tripotassium vanadate [#198] | HSE06 hybrid DFT | calculated least direct gap: 5.75 eV
YScS2 [#187] | linear response in r²SCAN | electron-phonon coupling λ: 0.31
Y3Al [#221], wavelength: 633, thickness: 10 | DFT (PBEsol) | least plasma energy over polarisations: 3.71 eV | reflectance at 633 nm: 63 % | plasmonic quality −ε1/ε2 at 633 nm: 0.51 | lightness L*: 81 | redness a*: -2 | yellowness b*: 14
CsYO2 [#194] | HSE06 hybrid DFT | volume: 18.4 Å³ per atom
LiBi2InTe4 [#166] | r2SCAN meta-GGA | electronic permittivity: 26.80
MgAl2O4 spinel [Fd-3m] | a calculation of effective masses (r²SCAN on HSE06's structure, without spin-orbit coupling) | hole mass in the lightest direction: 3.81 mₑ | hole mass in the heaviest direction: 3.81 mₑ | holes' distance to the next band at their edge: 0.07 eV | electrons' least distance to the next band, among the states near their edge: 2.79 eV | holes' least distance to the next band, among the states near their edge: 0.00 eV
BiSbS3 [#11] | r²SCAN, of the electrons alone, at long wavelengths | refractive index: 3.144 | birefringence: 0.377
TaO2(CNO) [C2] | r²SCAN+rVV10 | net moment: 0.00 μB per atom
MgCdZnP2 [P3m1] | HSE06 hybrid DFT | calculated least direct gap: 1.69 eV
L12 LuAl3 | DFT (PBEsol) | phonon-limited resistivity at 300 K along the best direction: 7.40 μΩ cm | ratio of the highest to the lowest resistivity by direction: 1.00 | resistivity at 300 K of a square wire 8 nm wide: 25.7 μΩ cm
KRh2B2 [#139] | DFT (PBEsol) | phonon-limited resistivity at 300 K along the best direction: 14.73 μΩ cm | ratio of the highest to the lowest resistivity by direction: 11.15 | phonon-limited resistivity at 77 K by Ziman's formula: 2.45 μΩ cm | rise of the phonon-limited resistivity with temperature at 300 K: 0.42 % per K | Drude lifetime of the electrons at 300 K: 15.4 fs | plasma energy in PBEsol: 3.87 eV
Ba2RhO4 [I4/mmm] | r2SCAN meta-GGA | density: 6.86 g/cm³ | energy above competing phases: 10 meV/atom | cohesive energy: 5.13 eV/atom | states at Fermi level: 0.40 per eV per atom